Q: What does HSE06 give for a Zn-for-Ga substitution paired with a Zn-for-Ga substitution (ZnGa–ZnGa) in wurtzite gallium nitride (P6₃mc) (charge -1, spin 1/2, about Cs symmetry, nucleus: Ga with 4 N at 1.92 to 1.95 Å, 3.7 Å from the atom with the most spin, mean of 2 alike) (remark: the isotropic part lacks core polarization)?
A: The isotropic ⁶⁹Ga hyperfine coupling a is -17.4 MHz and the axial ⁶⁹Ga hyperfine coupling b (A∥ = a + 2b) is 0.36 MHz.

Task: estimate the PBEsol on HSE06 geometries result for a S-for-O substitution paired with a S-for-O substitution (SO–SO) in beta-gallium oxide (C2/m) (charge +1, spin 1/2, on the O site with 3 Ga at a mean 1.91 Å and the O site with 3 Ga at a mean 1.91 Å, about Ci symmetry, nucleus: Ga with 5 O at 1.91 to 2.12 Å and 1 S at 2.31 Å, 2.31 Å from the atom with the most spin, mean of 2 alike) (remark: this charge is never the stable one; the isotropic part lacks core polarization).
Answer: isotropic ⁶⁹Ga hyperfine coupling a -28.0 MHz and axial ⁶⁹Ga hyperfine coupling b (A∥ = a + 2b) 0.76 MHz